Calculated properties

ZnO (space group P63mc) doped with 2.6×10²¹ cm⁻³ B (6.25% of the Zn sublattice), periodic array of neutral dopants, at the undoped r2SCAN lattice, no spin-orbit coupling by LAK on r2SCAN geometries (remark: not checked against measurements) => n/N_D 1
Nb-doped β-Ga₂O₃ (C2/m, 8.33% of Ga sites substituted, 3.2×10²¹ cm⁻³), periodic array of neutral dopants, site beside 6 O, at the undoped r2SCAN lattice, site symmetry m, no spin-orbit coupling by DFT (r2SCAN) (remark: not checked against measurements; one dopant per cell can't show mixed charge states; dopant states pin the Fermi level, so the carrier count is an estimate) => n/N_D 0.18
GaAs (F-43m) at a substitutional Ge doping level of 6.9×10²⁰ cm⁻³ (Ga-site dopant fraction x = 3.12%), periodic array of neutral dopants, at the undoped r2SCAN lattice, no spin-orbit coupling by LAK on r2SCAN geometries (remark: not checked against measurements; one dopant per cell can't show mixed charge states) => n/N_D 1